Calculated properties

I2 adsorbed on Si-terminated NbSi2(10-12) / detailed balance with unit sticking on r2SCAN+rVV10//rev-vdW-DF2 (remark: the same calculation in rev-vdW-DF2 missed its lab check on binding energies; some starts fell apart, so it may be short-lived) / desorption rate constant at 200 °C, log10(k/s⁻¹) 8.2 / desorption rate constant at 300 °C, log10(k/s⁻¹) 9.3 / desorption rate constant at 400 °C, log10(k/s⁻¹) 10.1
CoF2 adsorbate on CoSi2(111), Si-terminated / detailed balance with unit sticking on rev-vdW-DF2 (remark: this method missed its lab check on binding energies; some starts fell apart, so it may be short-lived) / desorption rate constant at 200 °C, log10(k/s⁻¹) -14.0 / desorption rate constant at 300 °C, log10(k/s⁻¹) -8.7 / desorption rate constant at 400 °C, log10(k/s⁻¹) -4.9
SiH2I2 adsorbed on C49 TiSi2(021) with Si termination (a < c < b setting) / detailed balance with unit sticking on rev-vdW-DF2 (remark: this method missed its lab check on binding energies) / desorption rate constant at 200 °C, log10(k/s⁻¹) 12.2 / desorption rate constant at 300 °C, log10(k/s⁻¹) 12.9 / desorption rate constant at 400 °C, log10(k/s⁻¹) 13.3
CH2NCCH/CoAl(110) with mixed Al/Co termination / detailed balance with unit sticking on RPBE//rev-vdW-DF2 (remark: the same calculation in rev-vdW-DF2 missed its lab check on binding energies) / desorption rate constant at 200 °C, log10(k/s⁻¹) -4.3 / desorption rate constant at 300 °C, log10(k/s⁻¹) -0.2 / desorption rate constant at 400 °C, log10(k/s⁻¹) 2.6